Calculations on Na$_3$In (I4/mmm) (at a pressure of 2 GPa) with PBEsol yield a mean atomic volume of 25.8 Å³/atom. Calculations on InGaO$_3$ (R32) (biaxially strained by +1% in the (0001) plane) with LDA yield a calculated electronic band gap of 1.52 eV. As measured, unstrained InGaO3 (β-Ga2O3 type, C2/m) has a band gap of 3.3 eV (approximate). With PBEsol, we obtain for Li$_7$SbO$_6$ (R3) (shear strain of +1.2% between the [1$\bar{1}$00] and [11$\bar{2}$0] directions) a calculated direct gap E$_g$,dir of 3.824 eV. With PBE, we obtain for CaZn3Se4 (Amm2) (remark: without LO-TO splitting) an ω$_{max}$(Γ) of 253 cm-1. Calculations on FeB-type TiSi (Pnma) (+3% uniaxial strain along [010]) with r²SCAN yield a D(E) averaged from about 0.2 eV below to about 0.2 eV above E$_F$ of 0.277 states/eV per atom, an energy difference ΔE with respect to the unstrained lattice of 9.329 meV per atom and a uniaxial stress (+ tensile, − compressive) of 6.694 GPa. Calculations on ThNi$_2$H$_2$ (P6/mmm) with PBEsol (remark: without LO-TO splitting) yield an ω$_{max}$(Γ) of 1071 cm-1. With PBEsol, we obtain for TiSiC$_2$ (P3m1) (at a pressure of 3 GPa) an electron effective mass of 0.90 m_0. Calculations on Li$_2$TaNbO$_6$ (R$\bar{3}$) (ε_[0001] = -1.2%, uniaxial) with LDA yield a harmonic average of the effective mass of holes over crystal directions of 1.640 m_0.